[transition-state theory on optB88-vdW//r2SCAN+rVV10 (no better than guessing on published processes)] pristine W(110) compared with an amorphous Si3N4 surface carrying 4.3 NH2 and 4.3 NH groups per nm², initial uptake of WCl5 after the inhibitor acetic acid (100 Pa; a full layer wherever it stays), precursor pressure of 10 Pa (remark: r2SCAN+rVV10 missed its lab check on sticking probabilities; first steps on ideal surfaces, not a film's selectivity; one patch of a glass that a learned potential made; the limits are for a further step that takes 1 s or no time; the slab has a lower form; this approach missed its lab check on selectivity; uptake on Si3N4 may be too low; uptake on W(110) may be too low): log10 uptake-rate ratio, W(110) over Si3N4, at 250 °C (lower bound) = -28.1, log10 uptake-rate ratio, W(110) over Si3N4, at 400 °C (lower bound) = -21.9, maximum log10 ratio of uptake rates, W(110) over Si3N4, at 250 °C (upper bound) = -22.3, maximum log10 ratio of uptake rates, W(110) over Si3N4, at 400 °C (upper bound) = -17.1